O1-LiTiS₂, (101̄2) surface, top layer S, then LiTi / r²SCAN / local magnetic moment of the topmost Ti atoms 0.56 μ_B
orthorhombic TiNb₄ (Fmmm, orthorhombic), (111) surface, top layer Nb, then Nb and Ti / r²SCAN / local magnetic moment of the topmost Ti atoms 0.82 μ_B
tetragonal Sc₄In₃Al (P4/mmm, tetragonal), (100) surface, top layer half a layer of Sc, then In₃Al / r²SCAN / local magnetic moment of the topmost Sc atoms 0.48 μ_B
α-VO(TeO3) (P21/c), (001) surface, ending in O over OTe / r²SCAN+U / local magnetic moment of the topmost V atoms 0.70 μ_B
hexagonal LiEu₄(CN₂)₃I₃ (P6₃/mmc, hexagonal), (112̄2) surface, top layer half a layer of Eu, then half a layer of I, half a layer of N, half a layer of LiC, half a layer of N, half a layer of I, half a layer of Eu and N / r²SCAN / local magnetic moment of the topmost Eu atoms 6.71 μ_B
tetragonal V₄SiSb₂ (I4/mcm, tetragonal), (100) surface, top layer V, then Sb / r²SCAN / local magnetic moment of the topmost V atoms 1.46 μ_B
monoclinic Ag₃MgF₆ (P2₁/c, monoclinic), (001) surface, top layer Ag, then F / r²SCAN / local magnetic moment of the topmost Ag atoms 0.02 μ_B
CaCrP2O7 (P-1), (001) surface, ending in O over O / r²SCAN+U / local magnetic moment of the topmost Cr atoms 2.98 μ_B
tetragonal EuAu₂Si₂ (I4/mmm, tetragonal), (103) surface, top layer Au, then Si / r²SCAN / local magnetic moment of the topmost Eu atoms 6.79 μ_B
orthorhombic Ba₂FeSbS₅ (Pnma, orthorhombic), (011) surface, top layer BaS, then SbS₂ / r²SCAN+rVV10 / local magnetic moment of the topmost Fe atoms 3.48 μ_B
Mn2GeO4 (Pnma), (110) surface, ending in 2 O over GeO / r²SCAN+U / local magnetic moment of the topmost Mn atoms 3.08 μ_B
Mn (P4132), (100) surface, ending in 2 Mn over Mn / r²SCAN / local magnetic moment of the topmost Mn atoms 4.00 μ_B
α-MnMoO4-type CrVO4 (C2/m), (110) surface, ending in O over O and Cr / r²SCAN+U / local magnetic moment of the topmost Cr atoms 2.26 μ_B
Ba2MnV2O8(OH) (P21/m), (10-1) surface, ending in 2 O (out of BaO2) over Ba (out of BaO2) and 2 V / r²SCAN+U / local magnetic moment of the topmost Mn atoms 3.33 μ_B
orthorhombic MnAl (Pmma, orthorhombic), (101) surface, top layer Al, then Mn and Al / r²SCAN / local magnetic moment of the topmost Mn atoms 3.94 μ_B
monoclinic Co₅Ga (C2/m, monoclinic), (010) surface, top layer half a layer of CoGa, then 2 Co / r²SCAN / local magnetic moment of the topmost Co atoms 1.91 μ_B
orthorhombic Ce₄NS₃Cl₃ (Cmc2₁, orthorhombic), (100) surface, top layer Cl (out of CeSCl), then CeS (out of CeSCl) and Ce₂NSCl / r²SCAN / local magnetic moment of the topmost Ce atoms 0.94 μ_B
hexagonal PuGa₂ (P6/mmm, hexagonal), (101̄1) surface, top layer Ga, then Pu / r²SCAN / local magnetic moment of the topmost Pu atoms 5.14 μ_B
hexagonal Sc₃In (P6₃/mmc, hexagonal), (0001) surface, top layer Sc₃In, then Sc₃In / r²SCAN / local magnetic moment of the topmost Sc atoms 0.64 μ_B
monoclinic Ca₂LuRuO₆ (P2₁/c, monoclinic), (101̄) surface, top layer O, then O, O and Ca / r²SCAN / local magnetic moment of the topmost Ru atoms 1.38 μ_B
Na2TiCl4 (Pbam), (010) surface, ending in Cl over Na / r²SCAN+U / local magnetic moment of the topmost Ti atoms 1.57 μ_B
AgCuNi2F8 (Cmmm), (110) surface, ending in half a plane of AgCu over 2 F / r²SCAN / local magnetic moment of the topmost Ag atoms 0.47 μ_B / local magnetic moment of the topmost Cu atoms 0.73 μ_B / local magnetic moment of the topmost Ni atoms 1.65 μ_B
delta-Gd₂Si₂O₇ (Pnma, orthorhombic), (010) surface, top layer Gd, then 2 O / r²SCAN / local magnetic moment of the topmost Gd atoms 6.73 μ_B
A15 Cr₃Ir, (100) surface, top layer half a layer of Cr, then Cr₂Ir / r²SCAN / local magnetic moment of the topmost Cr atoms 3.32 μ_B
monoclinic C₅H₉Cl₅MoNO₂ (P2₁, monoclinic), (100) surface, top layer H, then H, half a layer of H, 2 C, half a layer of H, OH and Cl / r²SCAN+rVV10 / local magnetic moment of the topmost Mo atoms 0.37 μ_B
Fe3Ni2 (Immm), (001) surface, ending in Fe over Ni, Fe and Ni / r²SCAN / local magnetic moment of the topmost Fe atoms 3.10 μ_B / local magnetic moment of the topmost Ni atoms 0.83 μ_B
CeZnTl (P63/mmc), (10-10) surface, ending in ZnTl over 2 Ce / r²SCAN / local magnetic moment of the topmost Ce atoms 1.27 μ_B
cubic ScTiFe₄ (F4̄3m, cubic), (100) surface, top layer half a layer of Sc, then 2 Fe / r²SCAN / local magnetic moment of the topmost Sc atoms 0.57 μ_B / local magnetic moment of the topmost Fe atoms 2.89 μ_B / local magnetic moment of the topmost Ti atoms 1.43 μ_B
hexagonal GdZnGa (P6₃/mmc, hexagonal), (101̄0) surface, top layer half a layer of Gd, then ZnGa / r²SCAN / local magnetic moment of the topmost Gd atoms 7.18 μ_B
rhombohedral CaFe₂O(BO₃)₂ (R32, rhombohedral), (101̄4) surface, top layer O, then Fe / r²SCAN+U / local magnetic moment of the topmost Fe atoms 3.61 μ_B
Mn3SiO4F2 (Pnma), (100) surface, ending in 2 F over MnO / r²SCAN+U / local magnetic moment of the topmost Mn atoms 4.08 μ_B
Sr2CrTaO6 (Fm-3m), (111) surface, ending in half a plane of Cr over SrO3 / r²SCAN+U / local magnetic moment of the topmost Cr atoms 2.03 μ_B